First-principles data

Q: What does optB88-vdW give for Sc3Sb2Se (space group Immm, orthorhombic)?
A: The elastic Debye temperature is 327.5 K.